Within DFT-r2SCAN, ScMgRuSb [F-43m] is found to have a compression modulus of 122 GPa.

Ta2Nb2V7Ge [R-3m] was studied in DFT-r2SCAN, where its compression modulus equals 195 GPa.

Within DFT-r2SCAN, Cs4HgGa2GeTe8 [Cc] is found to have a compression modulus of 17 GPa.

Ga2SiPo [I-42d] was studied in r2SCAN+rVV10, where its compression modulus equals 56 GPa.

Within DFT-r2SCAN, Re4CN [P-6m2] is found to have a compression modulus of 423 GPa.

HfBi [P4/nmm] was studied in r2SCAN+D4, where its compression modulus equals 39 GPa.

SiAs4S4 [I-4] was studied in r2SCAN+rVV10, where its compression modulus equals 21 GPa.

ThCr2Si2-type ScCo2Si2 was studied in DFT-PBEsol, where its compression modulus equals 172 GPa.

Within r2SCAN+rVV10, MgZr2N3 [Immm] is found to have a compression modulus of 229 GPa.

Within DFT-r2SCAN, TcRh [Pmma] is found to have a compression modulus of 317 GPa.

BaLuYTiO6 [Pc] was studied in DFT-r2SCAN, where its compression modulus equals 160 GPa.

Within DFT-r2SCAN, Ni5Zn3 [Cmmm] is found to have a compression modulus of 181 GPa.

Mg4CdSb10 [I41] was studied in r2SCAN+rVV10, where its compression modulus equals 35 GPa.

Within DFT-r2SCAN, Li3Pd4Be16Si [P-43m] is found to have a compression modulus of 130 GPa.

Within DFT-r2SCAN, Mg6Ti3O5N4 [P-3m1] is found to have a compression modulus of 201 GPa.

HgAsP [C2221] was studied in r2SCAN+rVV10, where its compression modulus equals 31 GPa.

Within r2SCAN+rVV10, PtAl2V2Te7 [P-3m1] is found to have a compression modulus of 34 GPa.

Within DFT-r2SCAN, MnFeSi4 [Cmce] is found to have a compression modulus of 176 GPa.

Within r2SCAN+U, Fe3Ge2O8 [Cmce] is found to have a compression modulus of 160 GPa.

NaTi2BrCl8 [C2/c] was studied in r2SCAN+U+rVV10, where its compression modulus equals 17 GPa.

Within r2SCAN+rVV10, MgGa2SiP4 [I-42m] is found to have a compression modulus of 85 GPa.

Within DFT-r2SCAN, Li3CaY12O12N4 [Im-3m] is found to have a compression modulus of 154 GPa.

Within r2SCAN+D4, HgGa2Te2 [R-3m] is found to have a compression modulus of 23 GPa.

Within DFT-r2SCAN, Ca2Th3BAs3 [P6_3/mcm] is found to have a compression modulus of 72 GPa.